Computed values

ωB97M-V//ωB97X-D3(BJ) gives the gas-phase dissociation W(CO)(PH3)⁻ → W(PH3)⁻ (rearranged) + CO (remark: not checked against measurements; spin-contaminated) a dissociation energy at 0 K of 0.32 eV.
ωB97M-V//ωB97X-D3(BJ) gives gas-phase fragmentation of the BiF₂⁻ anion to F⁻ and neutral BiF (remark: not checked against measurements; a ground state's spin is unsure) a dissociation energy at 0 K of 2.23 eV.
ωB97M-V//ωB97X-D3(BJ) predicts that the reaction AgH⁺(g) → Ag(g) + H⁺(g) (remark: not checked against measurements) has a dissociation energy at 0 K of 6.63 eV.
ωB97M-V//ωB97X-D3(BJ) gives AlH(NH₂)⁻(g) → AlH⁻(g) + NH₂(g) (remark: not checked against measurements) a dissociation energy at 0 K of 3.89 eV.
ωB97M-V//ωB97X-D3(BJ) predicts that the dissociation of CuCl(PH₃)⁺ into CuCl and PH₃⁺ in the gas phase (remark: not checked against measurements; the double hybrid and the other functionals disagree) has a dissociation energy at 0 K of 2.24 eV.
ωB97M-V//ωB97X-D3(BJ) predicts that the gas-phase dissociation AsCl2(NEt2)⁻ → AsCl2⁻ + NEt2 (remark: not checked against measurements; a ground state's spin is unsure) has a dissociation energy at 0 K of 2.11 eV.
ωB97M-V//ωB97X-D3(BJ) predicts that the dissociation of gas-phase MoBr₂⁺ into MoBr⁺ and Br (remark: not checked against measurements) has a dissociation energy at 0 K of 2.63 eV.
ωB97M-V//ωB97X-D3(BJ) gives the gas-phase dissociation SbH(NHMe)2⁺ → SbH(NHMe) + NHMe⁺ (rearranged) (remark: not checked against measurements) a dissociation energy at 0 K of 0.64 eV.
ωB97M-V//ωB97X-D3(BJ) gives the gas-phase dissociation AuMe(N2)⁻ → Au(N2) + CH3⁻ (remark: not checked against measurements; a ligand is only loosely held, with no true bond) a dissociation energy at 0 K of 3.05 eV.
ωB97M-V//ωB97X-D3(BJ) gives the gas-phase dissociation SbH2(SH)⁻ → SbH2⁻ + SH (remark: not checked against measurements) a dissociation energy at 0 K of 1.65 eV.
ωB97M-V//ωB97X-D3(BJ) predicts that the gas-phase dissociation Hf(MeCp)(NMe2)2⁺ → Hf(MeCp)(NMe2) + NMe2⁺ (remark: not checked against measurements; a ground state's spin is unsure; spin-contaminated; the ion is taken intact, though it has a lower isomer) has a dissociation energy at 0 K of 7.54 eV.
ωB97M-V//ωB97X-D3(BJ) gives the gas-phase dissociation SiHF⁻ → SiF + H⁻ (remark: not checked against measurements) a dissociation energy at 0 K of 3.04 eV.
ωB97M-V//ωB97X-D3(BJ) gives the gas-phase dissociation InH(NMe3)⁺ → In(NMe3)⁺ + H (remark: not checked against measurements) a dissociation energy at 0 K of 0.70 eV.
ωB97M-V//ωB97X-D3(BJ) gives the gas-phase dissociation AlH(AsH3)⁻ (rearranged) → Al(AsH3)⁻ + H (remark: not checked against measurements) a dissociation energy at 0 K of 4.73 eV.
ωB97M-V//ωB97X-D3(BJ) predicts that the gas-phase dissociation InMe3(py)⁻ → InMe2(py) + CH3⁻ (py: pyridine) (remark: not checked against measurements) has a dissociation energy at 0 K of 3.34 eV.
ωB97M-V//ωB97X-D3(BJ) predicts that the gas-phase dissociation PtMe3(OH)⁻ (in loosely held pieces) → PtMe2(OH) + CH3⁻ (remark: not checked against measurements) has a dissociation energy at 0 K of 3.89 eV.
ωB97M-V//ωB97X-D3(BJ) predicts that the gas-phase dissociation Et2O⁺ → CH3CH2OCH2CH2 + H⁺ (parent molecule: diethyl ether) (remark: not checked against measurements) has a dissociation energy at 0 K of 8.43 eV.
ωB97M-V//ωB97X-D3(BJ) predicts that the dissociation of Co(CO)(NO)(PF₃)⁺ into Co(CO)(PF₃) and NO⁺ in the gas phase (remark: not checked against measurements; the double hybrid and the other functionals disagree; spin-contaminated) has a dissociation energy at 0 K of 3.72 eV.
ωB97M-V//ωB97X-D3(BJ) predicts that the reaction WH₂F₃⁺(g) → WHF₃(g) + H⁺(g) (remark: not checked against measurements) has a dissociation energy at 0 K of 6.89 eV.
ωB97M-V//ωB97X-D3(BJ) gives the gas-phase dissociation SiMeBr⁺ → SiBr + CH3⁺ (remark: not checked against measurements) a dissociation energy at 0 K of 4.42 eV.
ωB97M-V//ωB97X-D3(BJ) predicts that the gas-phase dissociation RhI(CO)2⁺ → Rh(CO)2 + I⁺ (remark: not checked against measurements; includes a large, rough spin-orbit shift) has a dissociation energy at 0 K of 4.12 eV.
ωB97M-V//ωB97X-D3(BJ) predicts that the OH⁻ + HfCl fragmentation channel of gas-phase HfCl(OH)⁻ (remark: not checked against measurements) has a dissociation energy at 0 K of 4.75 eV.
ωB97M-V//ωB97X-D3(BJ) predicts that the gas-phase dissociation Mo(CF3)F5⁻ → MoF5⁻ + CF3 (remark: not checked against measurements) has a dissociation energy at 0 K of 1.91 eV.
ωB97M-V//ωB97X-D3(BJ) predicts that the dissociation of GaCl₂(OH)⁺ into GaCl₂ and OH⁺ in the gas phase (remark: not checked against measurements) has a dissociation energy at 0 K of 5.99 eV.